Calculated properties

Formula & Space group & System & Functional & Strain energy [meV atom⁻¹] & Shear stress [GPa] \\
\hline
ZnCd2SeTe2 & I-4m2, no. 119 & +1.2% shear strain between [001] and [100] & Stillinger-Weber (force field) & 0.339 & 0.304 \\